Crystal; Symmetry; System; Method; Remark; Result
cubic STO; Pm-3m, no. 221; titanium-site lead; DD-RSH-CAM; spin-orbit coupling matters here, and is left out; "(0/-2) defect level above the top of the valence band 3.63 eV; (0/-2) defect level below the bottom of the conduction band 0.63 eV"
gas-phase dissociative electron attachment e⁻ + Ru(NH2)(hfac)(CO)2 → Ru(NH2)(hfac)(CO)⁻ + CO; -; hfac: hexafluoroacetylacetonato; ωB97M-V//ωB97X-D3(BJ); not checked against measurements; 0 K thermochemical limit for the reaction -0.98 eV
amorphous indium gallium zinc oxide with an atomic ratio of In:Ga:Zn = 4:1:1; -; "O atom (bonded to 3 In; to 3 In and 1 Zn without the defect; 2.78 Å from the defect) at an O vacancy with one H 2.9 Å away (charge -1; as H on metal; the missing O was bonded to 3 In and 1 Zn; the metals nearest to the vacant site are In at 1.9 Å, In at 2.1 Å, Zn at 2.2 Å, In at 2.2 Å and In at 3.6 Å)"; r²SCAN; "such values missed their lab check; a learned potential made the glass; it may ionize in a larger cell; metals trap two of the electrons, and in HSE06 such forms are almost never as stable as charge +1"; "¹⁷O NMR quadrupolar coupling parameter C_Q 4.49 MHz; EFG tensor asymmetry 0.67"
Rh Σ5 (001) twist GB (fcc) with Ge; -; 1 solute atom per 0.72 nm²; GGA-PBEsol; the same calculation in r2SCAN missed its lab check; energy change on moving the solute from a substitutional site in bulk Rh to the most stable segregation site -0.58 eV
gas-phase insertion reaction of GeH2 with SiH3N(CH3)2 giving CH3N(CH3)SiH2GeH3; -; -; r2SCAN-D4//ωB97X-D3(BJ); "the same calculation in ωB97M-V missed its lab check on activation energies; part of the path wasn't followed, so the barrier may be higher"; Δ‡H at 298 K referenced to the separated reactants (singlet reaction path) -81.5 kJ/mol
gas-phase dissociative electron attachment e⁻ + AlMe2(Me-amd) → AlMe2⁻ + Me-amd; -; Me-amd: N,N'-dimethylacetamidinato; CCSD(T)//ωB97X-D3(BJ); not checked against measurements; 0 K thermochemical limit for the reaction 4.22 eV
cubic PtAl2 (platinum dialuminide); Fm-3m, no. 225; suspended (110)-oriented film, 1.88 nm in thickness,, number of atomic layers: 9, T: 300 K, transport axis: [001]; PBEsol + non-self-consistent spin-orbit coupling on rescaled r2SCAN geometries; not checked against measurements; "conductance per unit width in the ballistic limit (Fermi energy shifted by -0.2 eV) 13.7 G₀/nm; conductance per unit width in the ballistic limit (Fermi energy shifted by -0.1 eV) 14.7 G₀/nm; conductance per unit width in the ballistic limit (Fermi energy shifted by +0.1 eV) 14.7 G₀/nm; conductance per unit width in the ballistic limit (Fermi energy shifted by +0.2 eV) 13.4 G₀/nm"
cubic InSb (indium antimonide); F-43m, no. 216; mode I cleavage on (111), split across an interplanar gap of 2.84 Å, exposing indium on one face and antimony on the opposite face; PBEsol on rescaled r2SCAN geometries; not checked against measurements; maximum traction under rigid separation (estimated at the r2SCAN peak-traction opening) 9.46 GPa
OH-terminated anatase TiO2(001) (4.7 terminal OH nm⁻²); -; "surface Ti atom (bonded to 5 O, and to S of the adsorbate; 1.6 Å below the adsorbate-free surface's top heavy atom) beside intact adsorbed HexSH, surface coverage 0.78 nm⁻²"; r2SCAN+rVV10; the real surface's full reconstruction is left out; "smallest bonded Ti–O distance 1.83 Å; longest Ti–O bond length 1.98 Å; r(Ti_surf–S_ads) 2.74 Å"
Al vacancy near the interface of pseudomorphic Al0.5Ga0.5N on GaN(0001); -; in Al0.5Ga0.5N, 3.5 Å from interface 2 (GaN (000-1), N face, against Al0.5Ga0.5N), 4 N neighbours; HISS; "one site in one model; shallow levels aren't counted; the defect moves or rebonds away from this site; a broken-symmetry spin state"; "preferred charge state in the p-type limit (Fermi level at the GaN VBM) 4 e; stable defect charge state at EF = EC of GaN -3 e"
rutile SnO2; P42/mnm; Nb on Sn's site next to a vacancy of Sn, in its lowest form at each charge; HSE; not checked against measurements; "formation energy relative to the unstrained crystal at -1.5% hydrostatic volume strain, charge -3, Fermi energy at the valence band edge 143 meV; formation energy relative to the unstrained crystal at +1.5% hydrostatic volume strain, charge -3, Fermi energy at the valence band edge -166 meV; change in defect formation energy at -2% biaxial strain in the (001) plane for charge state -3, with the Fermi level at the VBM 348 meV; change in defect formation energy at +2% biaxial strain in the (001) plane for charge state -3, with the Fermi level at the VBM -414 meV; strain-induced shift in formation energy for the lowest-energy defect orientation, uniaxial stress along [100], -1% strain, q = -3, EF = E_VBM 45 meV; strain-induced shift in formation energy for the lowest-energy defect orientation, uniaxial stress along [100], +1% strain, q = -3, EF = E_VBM -36 meV"
cubic AlGa3P4; P-43m, no. 215; gallium-site strontium, alloy with ordered site occupancies; r2SCAN with HSE06 band edges; "a charge may not be stable; this method missed its lab check"; highest stable charge state 1 e
C-site B complexed with H in the vicinity of the interface between SiO2 and basal-plane 4H-SiC; -; 1.3 Å from the SiO2/4H-SiC(0001) Si-face interface (interface 1), on the 4H-SiC side; r²SCAN; "one site in one model; one charge is only metastable; its depth differs with its charge; the same calculation in HSE06 missed its lab check"; defect level (+1/0) above EV of 4H-SiC -0.16 eV
AlAs:Se (F-43m, N_Se = 6.8×10²⁰ cm⁻³, 3.12% of As sites); -; regularly spaced neutral dopants, constrained to the pristine r2SCAN cell, no SO coupling; r²SCAN; the same calculation in HSE06 missed its lab check; "calculated electron-induced band gap change in the pristine host (jellium model, equal carrier density) -0.010 eV; electron effective mass from the plasma frequency (undoped host in jellium, same n) 0.408 m₀; bare plasma frequency ωp of the dopant-free host with equally many electrons in jellium 1.52 eV"
an O vacancy with added Cl near the interface of SiO2 on Si3N4; -; 0.2 Å into the amorphous Si3N4 from interface 1; r²SCAN; "one site in one model; shallow levels aren't counted; the defect moves or rebonds away from this site"; "stable charge state at the VBM of amorphous Si3N4 1 e; q(EF = E_CBM), a-Si3N4 -1 e"
hafnon (hafnium silicate); -; silicon–nitrogen complex (Si(Hf)–N(O)), charge 0, spin 1/2, about Cs symmetry, nucleus: Si with 5 O at 1.80 to 2.00 Å, 1 N at 1.93 Å and 1 Si at 2.61 Å, part of the defect, 1.93 Å from the atom with the most spin; DD-PBE0 on HSE06 geometries; -; spin-up minus spin-down electron count in the atom's Voronoi cell -0.013 electrons
reaction AlH3(N(CH3)3)* → AlH2(N(CH3)3)* + H* on Al/Ni-terminated NiAl(110) precovered with 0.6 iPr-amd per nm²; -; 1.64 nm² cell, iPr-amd: N,N'-diisopropylacetamidinate; optB88-vdW//rev-vdW-DF2; "the same calculation in rev-vdW-DF2 missed its lab check on clean surfaces' barriers; the clean surface's cell may differ in width"; ΔETS relative to the clean surface (gas-phase reference for both) -0.02 eV
pristine Mo(110) slab; -; band of the W-F stretch of F bonded to Mo and W (2 modes per cell) at the reacting site after the step WF6 → WF5* + F*, cell area 1.1 nm²; rev-vdW-DF2; "not checked against measurements; the product may have lower forms"; IIR per cell (E ⊥ surface) 4.3 km/mol
low-density amorphous InGaZnO4 (4.75 g/cm³); -; "Ga atom (bonded to 4 O; 3.10 Å from the defect) at an O vacancy holding one H (charge -1; as H on metal; the missing O was bonded to 2 In, 1 Ga and 1 Zn; nearest metals In at 1.7 Å, Ga at 2.0 Å, In at 2.4 Å, Zn at 2.7 Å and Zn at 3.4 Å)"; r²SCAN; "such values missed their lab check; a learned potential made the glass; it may ionize in a larger cell; metals trap two of the electrons, and in HSE06 such forms are almost never as stable as charge +1"; "nuclear quadrupole coupling constant C_Q of ⁷¹Ga 19.0 MHz; EFG tensor asymmetry 0.50"
single Pt adatom at a close-packed step of Ag(100); -; -; r2SCAN+rVV10; the adatom is metastable, as it's lower once it enters or rearranges the surface; energy change for attachment to the step from the lower terrace, relative to the terrace site -0.447 eV
Mo at the Al site near the interface of a-Al2O3 on ML MoS2; -; site in the amorphous Al2O3 film, 2.3 Å off interface 1, CN = 4 (O); HISS; "one site in one model; shallow levels aren't counted; includes a wider rearrangement of the stack"; "ground-state charge for an electron chemical potential at the VBM of monolayer MoS2 3 e; stable defect charge at EC − EF = 0 in 1L MoS2 1 e"
a-In-Ga-O (cation ratio In:Ga = 2:1); -; "O atom (bonded to 4 In; 3.41 Å from the defect) at an O vacancy (charge 0; the missing O was bonded to 2 In and 1 Ga; nearest metals Ga at 1.6 Å, In at 1.9 Å, In at 2.6 Å, Ga at 3.1 Å and In at 3.6 Å)"; r²SCAN; "not checked against measurements; a learned potential made the glass; with the core hole its sign may differ"; "O 1s BE shift (initial state only) vs. mean O BE of the defect-free film 0.07 eV; initial-state O 1s core-level binding energy shift relative to the same atom in the defect-free structure -0.14 eV"
antipolar orthorhombic (Pbca) Hf0.5Zr0.5O2 with Sr on 3.12% of the cation sites and compensating vacancies on 1.56% of the O sites; -; clamped to the polar phase's (111) plane at -3% biaxial strain, in its own lowest orientation, one quasi-random Zr16Hf15SrO63 cell; DFT-LDA; not checked against measurements; total energy difference with respect to the Pca2_1 ferroelectric film -27.9 meV per formula unit
H_fcc/Ru(0001) at θ_H = 1; -; "surface Ru atom (bonded to 2 H and 9 Ru, and to C of the adsorbate; 0.1 Å above the adsorbate-free surface's top heavy atom) beside intact adsorbed C2H2, surface coverage 0.99 nm⁻²"; r2SCAN ΔSCF on r2SCAN+rVV10 geometries; "at best metastable, as a reacted form is lower; a bond of the surface opens"; "Ru 3d5/2 BE (vs. EF, one-point calibration to experiment) 279.99 eV; Ru 3d5/2 chemical shift referenced to the substrate's own Ru 3d5/2 line 0.00 eV; Ru 3d5/2 initial-state shift vs. the substrate line -0.04 eV; Ru 3d5/2 core-level shift from the substrate line (final-state part only) 0.04 eV"
dissociation of adsorbed RuO4 into RuO3* and O* on the Ru/Si-terminated (110) surface of CsCl-type RuSi at a Cl precoverage of 6.2 nm⁻²; -; surface cell area 0.97 nm²; RPBE//rev-vdW-DF2; "the surface itself rearranges; the layer rearranges into a higher form than its reference, and a lower one may exist; the saddle has no imaginary mode on a rigid slab; the search may have missed a lower arrangement of the layer"; forward activation barrier from the adsorbed reactant 0.02 eV
borosilicate glass with four B to 15 Si (modelled as Si30B8O72); -; one CO2 molecule, at one cell's bottleneck, in a ring of 7 Si, 3 B and 10 O atoms, centred 2.44 Å from the nearest atom of the undisturbed glass, closest contact C to O 2.69 Å; r2SCAN+rVV10; "not checked against measurements; the glass is a bond-switching model"; "permeation barrier (highest point on the lowest-barrier path through the glass, relative to the free gas) 0.12 eV; bottleneck energy of the easiest diffusion path through the glass, relative to the most stable site 0.57 eV; ΔZPE (permeation barrier) 0.03 eV"
Ti2AlN; P63/mmc; Bi on Ti's site; r²SCAN; not checked against measurements; dissolution energy of Bi with elemental bulk Bi and Ti as reference states 4.88 eV
a-In-Zn-O (cation ratio In:Zn = 2:1); -; "O atom (of a hydroxyl; neighbours In at 2.19 Å (which has 6 O), In at 2.22 Å (6 O), In at 2.25 Å (6 O); H at 1.012 Å; 1.01 Å from the defect) at interstitial H (charge +1; as a hydroxyl; nearest metals In at 2.6 Å, In at 2.7 Å, In at 2.8 Å, In at 2.9 Å and In at 3.0 Å)"; r²SCAN; "such values missed their lab check; a learned potential made the glass"; "¹⁷O NMR quadrupolar coupling parameter C_Q -4.23 MHz; EFG tensor asymmetry 0.26"
surface-hydroxylated m-ZrO2(-111) (4.5 OH_br/nm²); -; O atom (bonded to O and 3 Zr of the surface) of adsorbed atomic O, surface coverage 0.75 nm⁻²; HSE06 ΔSCF on r2SCAN+rVV10 geometries; "not checked against measurements; a bond of the surface opens; less sure, as electrons probably drifted into a level that the hole pulls down"; O 1s XPS peak shift in binding energy, referenced to O with 2 bonded H neighbours in H2O vapour -2.90 eV
gaseous AcOMe; -; name: methyl acetate; G0W0@ωB97X-D3(BJ)//ωB97X-D3(BJ); -; "EB of occupied level 7 (numbered from the HOMO, degenerate levels grouped) 15.3 eV; EB of occupied level 8 (numbered from the HOMO, degenerate levels grouped) 16.6 eV; EB of occupied level 9 (numbered from the HOMO, degenerate levels grouped) 17.0 eV; EB of occupied level 10 (numbered from the HOMO, degenerate levels grouped) 19.2 eV"
amorphous In2O3; -; "In atom (bonded to 6 O; 2.71 Å from the defect) at interstitial H (charge -1; as a hydroxyl; nearest metals In at 2.6 Å, In at 2.7 Å, In at 2.7 Å, In at 2.7 Å and In at 2.9 Å)"; r²SCAN; "not checked against measurements; a learned potential made the glass; it may ionize in a larger cell; metals trap two of the electrons, and in HSE06 such forms are almost never as stable as charge +1; without the cell's charged background, about 0.2 eV higher per unit of positive charge; with the core hole its sign may differ"; "In 1s BE shift (initial state only) vs. mean In BE of the defect-free film 0.21 eV; initial-state In 1s core-level binding energy shift relative to the same atom in the defect-free structure 0.14 eV"
Ni54Al36C10 in amorphous form; -; melt-quench model; LDA on PBEsol geometries; "some light atoms bonded to each other; not fully relaxed; a learned potential made the glass"; electronic density of states at the Fermi energy 0.41 states/(eV atom)